Calculated properties

r2SCAN with HSE06 band edges gives the point defect Al_Nb in Ba2AlNbO6 in Fm-3m, #225 (in the growth regime where the defect forms most readily) a defect formation energy E^f for a mid-gap Fermi level of 0.94 eV.
r2SCAN with HSE06 band edges gives the point defect Mg_i in MgBe2S3 in Cc, #9 (in the growth regime where the defect forms most readily) (remark: further charges may be stable) a defect formation energy E^f for a mid-gap Fermi level of 2.11 eV.
r2SCAN with HSE06 band edges gives the point defect Nb_W in YCuW2O8 in P-1, #2 (in the growth regime where the defect forms most readily) (remark: further charges may be stable) a defect formation energy E^f for a mid-gap Fermi level of -0.08 eV.
r2SCAN with HSE06 band edges gives a substitutional vanadium impurity at the magnesium site in BiMg2O2(PO4) in Pnma, #62 (Wyckoff position 4c at (0.41, 0.25, 0.8), growth conditions giving the defect its lowest formation energy) a defect formation energy E^f for a mid-gap Fermi level of 1.43 eV.
r2SCAN with HSE06 band edges predicts that the point defect Ti_i in diamond-cubic Ge (in the growth regime where the defect forms most readily) has a defect formation energy E^f for a mid-gap Fermi level of 3.18 eV.
r2SCAN+rVV10 with HSE06 band edges predicts that the point defect V_Se in 3R-GaSe (3a (0, 0, 0.48), allowed μi giving the lowest defect ΔHf) (remark: further charges may be stable) has a defect formation energy E^f for a mid-gap Fermi level of 1.73 eV.
r2SCAN with HSE06 band edges gives the point defect Ta_Ti in rutile TiO2 in P42/mnm, #136 (in the growth regime where the defect forms most readily) (remark: further charges may be stable) a defect formation energy E^f for a mid-gap Fermi level of -1.27 eV.
r2SCAN with HSE06 band edges gives the point defect Ga_Zn in AgZn2GaO4 in I-42m, #121 (reservoirs: phases into which the host would decompose) (remark: further charges may be stable) a defect formation energy E^f for a mid-gap Fermi level of 0.17 eV.
r2SCAN with HSE06 band edges predicts that Ba on Hf's site in Ba2HfO4 in I4/mmm (in the growth that favours it most) (remark: further charges may be stable) has a defect formation energy E^f for a mid-gap Fermi level of 2.26 eV.
r2SCAN with HSE06 band edges predicts that the point defect Nb_Hf in Hf3GeO8 in P-43m, #215 (in the growth regime where the defect forms most readily) has a defect formation energy E^f for a mid-gap Fermi level of 0.05 eV.
r2SCAN with HSE06 band edges gives a substitutional vanadium impurity at the magnesium site in normal spinel MgAl2O4 (in the growth regime where the defect forms most readily) a defect formation energy E^f for a mid-gap Fermi level of -0.07 eV.
r2SCAN with HSE06 band edges gives the point defect N_O in SrMgP3O2N5 in P21/c, #14 (Wyckoff position 4e (0.21, 0.09, 0.13), at the chemical potential limit most favorable to the defect) a defect formation energy E^f for a mid-gap Fermi level of 0.34 eV.
r2SCAN with HSE06 band edges predicts that the point defect Si_In in garnet-type Ca3In2Si3O12 (in the growth regime where the defect forms most readily) (remark: further charges may be stable) has a defect formation energy E^f for a mid-gap Fermi level of 0.86 eV.
r2SCAN with HSE06 band edges predicts that the point defect In_i in pyrochlore In2Ge2O7 (in the growth regime where the defect forms most readily) (remark: further charges may be stable) has a defect formation energy E^f for a mid-gap Fermi level of 1.51 eV.
r2SCAN+rVV10 with HSE06 band edges gives the point defect Te_O in Ba2OTe in P4/nmm, #129 (in the growth regime where the defect forms most readily) (remark: further charges may be stable) a defect formation energy E^f for a mid-gap Fermi level of 3.58 eV.
r2SCAN with HSE06 band edges predicts that the point defect W_i in cubic Sc2O3 in Ia-3, #206 (in the growth regime where the defect forms most readily) (remark: further charges may be stable) has a defect formation energy E^f for a mid-gap Fermi level of 4.83 eV.
r2SCAN+rVV10 with HSE06 band edges gives Cl on O's site in NbOF3 in Cmcm (in the growth that favours it most) (remark: further charges may be stable) a defect formation energy E^f for a mid-gap Fermi level of -0.30 eV.
r2SCAN with HSE06 band edges predicts that the point defect Nb_Ti in TiGe2O6 in C2/c, #15 (in the growth regime where the defect forms most readily) (remark: further charges may be stable) has a defect formation energy E^f for a mid-gap Fermi level of -0.90 eV.
r2SCAN with HSE06 band edges predicts that Gd on Sr's site in Sr6ScAl(BO3)6 in R-3 (in the growth that favours it most) has a defect formation energy E^f for a mid-gap Fermi level of -0.04 eV.
r2SCAN with HSE06 band edges predicts that a vanadium antisite on the gallium site in GaVO4 in Cmcm, #63 (in the growth regime where the defect forms most readily) has a defect formation energy E^f for a mid-gap Fermi level of 0.16 eV.
r2SCAN with HSE06 band edges gives Mn on Cd's site in HgCdO2 in C2/m (in equilibrium with the phases into which the crystal would decompose) (remark: further charges may be stable; The perfect crystal gains by a distortion that a defect or a carrier set off in another calculation, so it is probably unstable at 0 K, and these numbers are for the undistorted form) a defect formation energy E^f for a mid-gap Fermi level of 0.35 eV.
r2SCAN with HSE06 band edges predicts that N on O's site in Hf2ON2 in P1 (site 1a at 0.24 0.78 0.74, in the growth that favours it most) (remark: further charges may be stable) has a defect formation energy E^f for a mid-gap Fermi level of 0.23 eV.
r2SCAN with HSE06 band edges gives the point defect Nb_Hf in Ca3HfZr2N6 in C2/m, #12 (in the growth regime where the defect forms most readily) (remark: further charges may be stable) a defect formation energy E^f for a mid-gap Fermi level of -0.73 eV.
r2SCAN with HSE06 band edges predicts that the point defect Fe_Si in coesite (SiO2) in C2/c, #15 (at (0.22, 0.41, 0.46), Wyckoff 8f, defect E_form minimized over allowed chemical potentials) has a defect formation energy E^f for a mid-gap Fermi level of 1.12 eV.